Q: What does rev-vdW-DF2 give for Pt(111) with adsorbed cyclo-CCHCH(O)CHCH?
A: The minimum adsorbate–surface O–Pt distance is 2.02 angstrom, the minimum adsorbate–surface C–Pt distance is 1.97 angstrom, the r(O–C) within the adsorbate is 1.39 angstrom and the maximum C-C bond length within the adsorbate is 1.57 angstrom.